First-principles data

## tricarbonyl(1,3-cyclohexadiene)ruthenium adsorbed on α-cristobalite SiO2(101) with 2.4 OSiMe3 and 2.4 OH per nm², coverage 0.61 per nm², intact
r²SCAN+rVV10 results
remark: not checked against measurements; distant slab atoms move, so it may depend on the cell's size; one of several forms of this termination
ΔE<sub>ads</sub> (negative means binding): -0.56 eV